[DFT (PBEsol)] La₅SbBi₄ [I4/m], +1% axial strain in the [001] direction: mean atomic volume = 35.1 Å³/atom
[DFT (PBEsol)] In₂AlN₂Sb [P3̄m1]: mean atomic volume = 15.4 Å³/atom
[PET-MAD-S 1.6 (machine-learned potential)] SrNbF₆ [Fm3̄m]: mean atomic volume = 21.3 Å³/atom
[PET-OMat-S (machine-learned potential)] ZrPd₆Ga [Amm2]: mean atomic volume = 15.8 Å³/atom